Relaxed structures from a DFT study of the reaction O-H* + Ga(acac)3 → O-Ga(acac)2* + Hacac (first ligand exchange) on hydroxylated β-Ga2O3(010), with 5.8 terminal OH and 5.8 bridging OH per nm²

They can include metastable forms and reference structures, such as a clean host or a free molecule. Learned potentials proposed many of the starting structures, and made any amorphous part.

A slab (C10Ga49H45O92), relaxed in r2SCAN+rVV10 with the first 64 atoms held:
196
Lattice="11.595 0 0 -2.9132 11.8541 0 0 0 30" pbc="T T F"
H 0.086 2.013 6
H 5.876 2.017 6.003
H 3.481 5.823 6.08
H 9.279 5.826 6.08
H 0.776 6.104 6.14
H 6.575 6.106 6.142
H 3.143 9.469 6.338
H 8.938 9.467 6.337
O 2.661 6.245 6.366
O 8.458 6.245 6.366
O -0.102 5.953 6.536
O 5.697 5.956 6.538
O 8.56 10.249 6.75
O 2.764 10.25 6.752
O -0.211 1.915 6.909
O 5.583 1.913 6.912
H -0.789 7.461 7.334
H 5.008 7.463 7.335
H 4.661 0.448 7.402
H 10.461 0.448 7.402
H -1.98 11.414 7.382
H 3.818 11.414 7.382
H 4.384 3.201 7.571
H 10.173 3.206 7.567
Ga 0.117 4.928 8.009
Ga 5.914 4.929 8.009
Ga 2.827 6.977 7.999
Ga 8.624 6.977 8
O 1.466 0.061 8.066
O 7.262 0.062 8.067
O -1.32 7.886 8.054
O 4.476 7.888 8.054
O 1.3 11.826 8.138
O 7.098 11.827 8.137
O 1.547 3.789 8.156
O 7.344 3.789 8.156
O 4.306 3.982 8.152
O 10.102 3.982 8.155
O 1.374 8.075 8.206
O 7.172 8.075 8.206
Ga 1.709 9.922 8.244
Ga 7.506 9.922 8.244
Ga 1.116 1.959 8.26
Ga 6.912 1.959 8.261
Ga 2.921 4.041 9.534
Ga 8.717 4.042 9.535
Ga 4.236 1.048 9.644
Ga 10.034 1.049 9.644
O 2.686 2.036 9.598
O 8.483 2.036 9.598
O 0.06 5.902 9.586
O 5.857 5.903 9.587
O 2.857 5.961 9.554
O 8.654 5.961 9.554
Ga -0.03 7.827 9.558
Ga 5.768 7.827 9.558
O 0.17 9.834 9.603
O 5.967 9.835 9.604
Ga -1.381 10.825 9.586
Ga 4.416 10.825 9.586
O 2.834 9.941 9.747
O 8.632 9.941 9.747
O 0.026 1.931 9.768
O 5.823 1.93 9.769
O -1.29 7.885 11.041
O 4.508 7.88 11.043
O 1.544 3.85 11.138
O 7.34 3.852 11.133
O 4.151 3.988 11.053
O 9.95 3.98 11.051
Ga -0.032 4.843 11.078
Ga 5.764 4.85 11.085
Ga 2.9 7.003 11.067
Ga 8.698 7.008 11.063
O 1.329 8.012 11.137
O 7.128 8.011 11.139
O -1.405 11.82 11.145
O 4.393 11.821 11.146
O 10.076 0.049 11.189
O 4.276 0.05 11.196
Ga 1.328 1.877 11.223
Ga 7.122 1.878 11.214
Ga 1.544 9.991 11.207
Ga 7.34 9.991 11.213
O 8.578 2.06 12.647
Ga 2.993 4.049 12.576
Ga 8.789 4.051 12.569
O 0.039 5.893 12.591
O 5.848 5.897 12.6
O 2.812 5.97 12.587
O 8.625 5.966 12.578
Ga -0.125 7.81 12.568
Ga 5.675 7.815 12.573
O 0.091 9.805 12.642
O 5.89 9.802 12.638
Ga 4.352 1.058 12.75
Ga 10.156 1.059 12.736
O 5.964 1.931 12.745
O 2.78 2.058 12.654
O 2.697 9.941 12.742
O 8.495 9.938 12.749
Ga -1.487 10.802 12.682
Ga 4.317 10.798 12.681
O 0.172 1.93 12.756
O 4.275 4.003 14.026
O 10.092 3.987 14.028
O -1.428 7.873 14.012
O 4.385 7.876 14.017
Ga 0.082 4.878 14.118
Ga 5.865 4.875 14.131
Ga 2.794 7.003 14.108
Ga 8.584 6.978 14.105
O 1.213 7.952 14.147
Ga 1.44 1.888 14.248
Ga 7.249 1.9 14.21
O 1.634 3.899 14.177
O 7.447 3.922 14.154
O 7.032 7.959 14.167
Ga 1.415 9.964 14.218
Ga 7.238 9.974 14.245
O -1.395 11.814 14.211
O 4.375 11.823 14.215
O 4.299 0.044 14.301
O 10.073 0.048 14.266
Ga 8.982 4.019 15.53
Ga -0.325 7.838 15.53
Ga 5.491 7.836 15.542
O 2.842 2.164 15.609
O 8.61 2.165 15.611
Ga 3.168 4.025 15.552
O 0.051 5.94 15.643
O 2.786 5.947 15.621
O 8.597 5.928 15.64
O 0.05 9.688 15.62
O 5.843 9.697 15.585
O 5.929 2.033 15.682
O 5.843 5.93 15.654
O 2.746 9.84 15.693
Ga 4.389 10.782 15.734
Ga 4.298 1.082 15.846
Ga 10.06 1.064 15.84
O 0.148 1.893 15.759
O 8.537 9.939 15.782
Ga -1.393 10.815 15.767
H -0.44 5.438 16.344
H 9.136 6.442 16.312
H 6.485 1.81 16.447
H 5.293 5.459 16.352
H 3.278 6.39 16.354
H 0.69 1.48 16.474
H 2.214 10.11 16.462
H 8.003 10.394 16.483
O 10.11 4.162 17.012
O 4.216 4.393 17.01
O -1.443 7.563 17.002
O 4.467 7.594 17.059
H -1.956 8.348 17.223
O -1.388 11.849 17.242
O 4.36 11.661 17.308
O 7.178 11.841 17.289
O 4.444 0.204 17.42
H 4.129 8.405 17.446
H 2.452 0.071 17.521
H 3.429 11.722 17.586
H 6.268 11.717 17.602
H 4.42 3.716 17.669
H 6.991 4.443 17.653
H 9.703 4.643 17.738
H 0.31 2.904 18.262
C 6.991 4.337 18.743
O 5.349 2.666 18.892
Ga 4.402 0.967 19.081
O 2.892 2.173 19.05
C 6.585 2.945 19.109
H 7.973 4.589 19.137
H 6.246 5.047 19.105
H 1.227 4.041 19.238
C 0.735 3.068 19.258
C 1.731 2.001 19.56
C 7.501 2.039 19.625
H 8.534 2.343 19.709
O 5.979 0.246 19.947
C 7.163 0.728 19.98
H -0.088 3.07 19.971
H 5.186 10.688 19.953
O 0.525 11.585 20.175
H 9.222 0.178 20.278
C 1.371 0.89 20.326
H -1.206 9.611 20.548
C 5.309 11.644 20.462
C -0.701 11.66 20.55
H 0.355 0.83 20.687
C -1.205 10.443 21.256
H 5.174 11.467 21.532
H -2.21 10.579 21.649
H -0.52 10.175 22.061

A molecule (C5H8O2), relaxed in r2SCAN+rVV10:
15
C5H8O2
H 1.278 -1.058 0.962
C -0.554 -1.952 -1.517
C 0.066 -1.129 -0.447
O 0.958 -1.762 0.283
C -0.24 0.188 -0.209
C 0.415 0.888 0.851
C 0.051 2.32 1.117
O 1.271 0.327 1.572
H 0.222 -2.328 -2.186
H -1.041 -2.822 -1.073
H -1.282 -1.381 -2.089
H -0.974 0.689 -0.823
H 0 2.892 0.189
H 0.772 2.767 1.797
H -0.941 2.362 1.575
